[DFT (r2SCAN)] an O vacancy near the interface of monoclinic HfO2(001) on amorphous SiO2, 0.6 Å into the amorphous SiO2 from interface 1, at a site bonded to 1 Hf + 1 Si, Fermi level at the VBM of monoclinic HfO2, against O2 molecules (remark: one site in one model; not checked against measurements): E_f (q = +2) = -1.20 eV, E_f (q = +1) = 2.86 eV, E_f (q = 0) = 5.49 eV, E_f (q = -1) = 10.23 eV, E_f (q = -2) = 15.31 eV
[DFT (r2SCAN)] non-crystalline In–Ga–Zn oxide with [In]:[Ga]:[Zn] = 2:1:1, O atom (bonded to 3 In and 1 Ga; 2.66 Å from the defect) at interstitial H (charge +1; as a hydroxyl; nearest metals Zn at 2.4 Å, Ga at 2.5 Å, In at 2.6 Å, In at 2.7 Å and In at 2.7 Å) (remark: not checked against measurements; a learned potential made the glass; without the cell's charged background, about 0.2 eV higher per unit of positive charge; with the core hole its sign may differ): initial-state oxygen 1s core-electron binding energy minus its mean value in the film without defects = 0.21 eV, initial-state O 1s core-level shift (CLS) from the same atom's binding energy in the pristine structure = 0.05 eV
[transition-state theory on rev-vdW-DF2//r2SCAN+rVV10] amorphous Si3N4 with 4.3 NH2 and 4.3 NH per nm², reaction N-[C6H12BO2]* + MoO2Cl2 → N-MoOCl2(O[C6H12BO2])* at a full inhibitor layer of pinacolborane (bound by HBpin + H* → BC6H12O2* + H2; 1.7 per nm²), less one molecule per cell,, 1.16 nm² cell, gas at 10 Pa (remark: not checked against measurements; its edge-sharing tetrahedra may be unusually reactive; one patch of a glass that a learned potential made; the slab has a lower form; with estimated vibrations): log10 of the first-order rate constant for reaction of the adsorbed species, in s⁻¹, at 400 °C = -3.5
[DFT (r2SCAN)] antipolar Pbca-ZrO2 with 18.8% of the host cations replaced by iron and 4.69% of the oxygen sites left vacant to compensate, cell and ions relaxed to zero stress, single Zr26Fe6O61 SQS cell (remark: not checked against measurements): energy above the polar orthorhombic phase (Pca2_1) = -7.4 meV per formula unit
[r2SCAN+rVV10 on rescaled PBEsol geometries] Al3Sc, {100}-microfaceted close-packed step (A step) on the (111) surface, L12 structure, unreconstructed, one layer high, from the vicinal (223) surface with terraces 11.6 Å wide, second lowest-energy edge termination in PBEsol at midway chemical potentials, whose least coordinated atom is Al with 7 neighbours, with 0.33 fewer Sc atoms per period than the crystal and its terraces would have (remark: this method missed its lab check): ledge energy per edge period with μ at the mean of its pure-element bounds = 849 meV, step formation energy β per unit length (chemical potentials halfway between the elemental limits) = 147.2 meV/Å, formation energy per step period at the chemical potential of elemental aluminum = 524 meV, formation energy per step period at the chemical potential of elemental scandium = 1175 meV
[r2SCAN+rVV10] polar Pca2₁ orthorhombic ZrO2, single-domain (111) epitaxial film at -2% in-plane biaxial strain, 1 ∥ long axis, 3 ∥ polarization defined relative to the fluorite phase (remark: not checked against measurements): elastic stiffness C44 = 92 GPa, elastic stiffness C55 = 101 GPa, elastic stiffness C66 = 138 GPa
[r2SCAN-D4//ωB97X-D3(BJ)] the product complex of the gas-phase abstraction PtCl2(CO)2 + H → PtCl(CO)2 + HCl, doublet (remark: not checked against measurements; strong spin-orbit coupling is left out): enthalpy change from the free reactants at 298 K = -116.4 kJ/mol
[DFT (r2SCAN)] polar orthorhombic (Pca21) Hf0.5Zr0.5O2 with Gd on 12.5% of the cation sites, Ge on 6.25% of the cation sites and compensating vacancies on 3.12% of the O sites, stress-free, one quasi-random Hf13Zr13Gd4Ge2O62 cell: mean static dielectric constant at fixed strain = 24.2, clamped static relative permittivity along a (long axis) = 21.2, b-axis static k value at fixed strain = 25.4, static dielectric tensor component ε33 at fixed strain, with 3 along the polar axis c = 25.8
[HSE06 on r2SCAN geometries] amorphous In-Ga-Zn oxide (In:Ga:Zn = 5:1:6), O atom (bonded to 3 In and 1 Zn at 2.08 to 2.27 Å), defect-free, quenched sample 3 (remark: such values missed their lab check; a learned potential made the glass): ¹⁷O QCC (C_Q) = 2.19 MHz
[ωB97M-V//ωB97X-D3(BJ)] gaseous Hdmae, name: 2-dimethylaminoethanol: VIE = 8.82 eV, adiabatic ionisation potential (AIP) = 7.60 eV
[rev-vdW-DF2] reaction Ir(acac)(CO)2(g) → Ir(s) + 3/2 C2H4(g) + 4 CO(g) + 1/2 H2(g), acac: acetylacetonate (remark: this method missed its lab check, putting depositions too far uphill): reaction energy (electronic) = 4.80 eV, free energy of reaction, ΔGr, at 200 °C and a partial pressure of 1 bar for each gas = 0.73 eV, free energy of reaction, ΔGr, at 300 °C and a partial pressure of 1 bar for each gas = -0.02 eV, free energy of reaction, ΔGr, at 400 °C and a partial pressure of 1 bar for each gas = -0.76 eV
[DFT (r2SCAN)] a-HfO2/a-InGaZnO4 interface with a nearby oxygen vacancy, 1.9 Å into the amorphous HfO2 from interface 1, total charge +2, reaction: H in the O vacancy + H on a nearby anion → the vacancy + H2 (remark: one path at one site in one model; the reactants have a lower arrangement; only H's modes are counted; not checked against measurements): ΔE_ZPE‡ (forward, H) = -0.157 eV, zero-point energy contribution to the forward reaction barrier for deuterium = -0.111 eV, ZPE(transition state) − ZPE(final state) for hydrogen = -0.048 eV, ΔE_ZPE,rev (D) = -0.034 eV, zero-point energy of the products minus that of the reactants, with hydrogen = -0.109 eV, ΔE_ZPE (reaction, D) = -0.077 eV
[r2SCAN+rVV10] HNMe2 adsorbed on bare α-quartz SiO2(0001), closed by siloxane bridges, molecular adsorption, coverage 0.70 nm⁻²: nearest nonbonded approach of adsorbate H to surface O = 2.42 Å
[BEEF-vdW on rescaled rev-vdW-DF2 geometries] Mg in place of one Si atom 4.4 Å below the Co/Si-terminated CoSi(100) surface (remark: the same calculation in rev-vdW-DF2 missed its lab check on pure metals; the clean slab may be magnetic): substitution energy of Mg for Si relative to bulk Mg and bulk Si = 1.39 eV
[r2SCAN on HSE06 geometries] orthorhombic Si2N2O (Cmc21), vacancy–F complex (VN–FO), charge -1, spin 1/2, about C1 symmetry, nucleus: Si with 1 O at 1.66 Å, 2 N at 1.78 to 1.81 Å and 1 Si at 2.52 Å, 3.01 Å from the atom with the most spin: Voronoi spin population of the atom = 0.131 electrons
[transition-state theory with Eckart tunneling on PBE0-D3(BJ)//ωB97X-D3(BJ)] gas-phase reaction Si(OCH3)3(CH2CH2CH3) + SiF(OSiH3)3 → SiF(OCH3)2(CH2CH2CH3) + Si(OCH3)(OSiH3)3, second reactant: a molecular model of a fluoride; surface modeled: silica (remark: not checked against measurements; part of the path wasn't followed, so the barrier may be higher): log10 of the high-pressure-limit rate constant (cm³ molecule⁻¹ s⁻¹) at 100 °C = -27.9, log10 of the high-pressure-limit rate constant (cm³ molecule⁻¹ s⁻¹) at 200 °C = -25.7, log10 of the high-pressure-limit rate constant (cm³ molecule⁻¹ s⁻¹) at 300 °C = -24.3, log10 of the high-pressure-limit rate constant (cm³ molecule⁻¹ s⁻¹) at 400 °C = -23.2
[r2SCAN+rVV10 with HSE06 band edges] cadmoselite (CdSe), interstitial Mo (Mo_i) (remark: a lower state may be missing; spin-orbit coupling matters here, and is left out; less sure for a partly filled d or f shell): (2+/+) double donor level above the valence band = 1.39 eV, (2+/+) double donor level below the conduction band = 0.19 eV
[B2GP-PLYP-D3(BJ)//ωB97X-D3(BJ)] gas-phase dissociative ionization e⁻ + BMeCl2 → BMeCl⁺ + Cl + 2 e⁻ (remark: not checked against measurements): thermochemical reaction threshold ΔE(0 K) = 11.78 eV
[transition-state theory on ωB97M-V//r2SCAN+rVV10] amorphous TiO2 with 4.1 OH per nm², HfCl4 adsorbed on a full inhibitor layer of ethanol (bound by EtOH + OH* → C2H5O* + H2O; 4.1 per nm²), less one molecule per cell,, 1.46 nm² cell, gas at 10 Pa (remark: not checked against measurements; one patch of a glass that a learned potential made; with estimated vibrations): log10 of the equilibrium fractional coverage of the molecular (non-dissociated) precursor state at 250 °C, ignoring its reactions = 0.0
[ωB97M-V/C-PCM//B3LYP-D4] HCl + InCl2(AsH2)(H2O) reaction yielding AsH3 + InCl3(H2O) in water, in pure water, 1 M undissociated molecules, continuum solvation only (remark: checked against only a few measurements): Gibbs free energy change for the reaction at 25 °C = -29.4 kJ/mol
[ωB97X-D3(BJ)] gaseous SiClBrI2⁻, doublet, anion of: bromochlorodiiodosilane: Hirshfeld charge q(Si) = 0.10 e, Hirshfeld charge q(Cl) = -0.21 e, Hirshfeld charge q(Br) = -0.22 e, Hirshfeld charge q(I) per atom = -0.34 e, Hirshfeld spin population on the Si atom = 0.36, Hirshfeld spin population on the Cl atom = 0.04
[scalar-relativistic ωB97M-V] neutral Se atom interacting with a neutral Sb atom in vacuum, vs. Ecm, classical scattering on the repulsive part of V(r), lowest state found (remark: not checked against measurements): momentum-transfer cross section at 100 eV = 4.92 Å², momentum-transfer cross section at 300 eV = 3.10 Å², momentum-transfer cross section at 1000 eV = 1.74 Å², momentum-transfer cross section at 3000 eV = 0.904 Å²
[r2SCAN+rVV10//rev-vdW-DF2] solid Ti(C5Me5)2(NH2), molecular crystal, sp. gr. P21/c, Z(primitive) = 4 (remark: the same calculation in rev-vdW-DF2 missed its lab check on differences between like compounds): electronic sublimation energy (no vibrational corrections) = 123.6 kJ/mol, ΔH_sub(298 K) estimated as ΔE_static − 2RT = 118.6 kJ/mol
[DFT (r2SCAN)] a-In-Ga-O (cation ratio In:Ga = 1:1), In atom (with a share of the trapped electrons; neighbours O at 2.10, 2.16, 2.21 and 2.26 Å; nearest metal Ga at 2.53 Å; 4.94 Å from the defect) at interstitial H (charge -1; as a hydroxyl; nearest metals Ga at 2.6 Å, In at 2.6 Å, In at 2.6 Å, In at 2.7 Å and In at 3.2 Å) (remark: not checked against measurements; a learned potential made the glass; it may ionize in a larger cell; metals trap two of the electrons, and in HSE06 such forms are almost never as stable as charge +1; without the cell's charged background, about 0.2 eV higher per unit of positive charge; with the core hole its sign may differ): initial-state indium 1s core-electron binding energy minus its mean value in the film without defects = -0.11 eV, initial-state In 1s core-level shift (CLS) from the same atom's binding energy in the pristine structure = -0.45 eV